Computed values

At the DFT (PBEsol) level, a 2D slab of Janus SnSSe (4-layer stack) (remark: doubtful) shows a conduction band minimum below the vacuum level of 5.9 eV.

According to MS2, the (010) surface of SnGe3Te4 (space group Cm) (4.2 Å film) has a conduction band minimum below the vacuum level of 4.0 eV.

At the RPBE level, the (10-11) surface of corundum-type In2O3 (space group R-3c) (6.9 Å film) shows a conduction band minimum below the vacuum level of 6.1 eV. Experimentally, In2O3 (Ia-3) has an electron affinity of 4.45 eV.

According to r2SCAN meta-GGA, orthorhombic HfSnS4(110) (space group Imma) (film 10.4 angstroms in thickness) has a conduction band minimum below the vacuum level of 5.0 eV.

At the DFT (PBE) level, CsNiCl3-type caesium cadmium bromide(10-10) (film 19.8 angstroms in thickness) shows a conduction band minimum below the vacuum level of 2.9 eV.

At the HSE06@PBE level, 2H-zinc(II) selenide(10-10) (film 6.9 angstroms in thickness) shows a conduction band minimum below the vacuum level of 3.5 eV. In the lab, ZnSe (F-43m) shows an electron affinity of 4.09 eV (300 K).

According to PBE+D3(BJ), a sheet of SnO (space group Pmn21) (3 layers) has a conduction band minimum below the vacuum level of 3.3 eV. When SnO (P4/nmm) is measured, the electron affinity is 3.8 eV (printed film about 4 nm thick, UPS).

According to DFT (PBE), trigonal Mg2ZnSTe2(11-20) (space group P3m1) (film 4.3 angstroms in thickness) has a conduction band minimum below the vacuum level of 3.3 eV.